First-principles data

formula & functional & S-C internuclear distance to the outgoing ligand in the undissociated reactant [Å] & total Wiberg-Mayer bond index to the leaving ligand & relaxed bond stiffness (inverse compliance) of the bond being cleaved [N/m] & Q_Bader(L), L = leaving ligand, reactant geometry [e] & electronic bond dissociation energy without fragment relaxation [kJ/mol] \\
\hline
gas-phase reaction SMe2 → SMe + Me & PBE0-D3(BJ) & 1.796 & 1.03 & 316 & -0.01 & 354 \\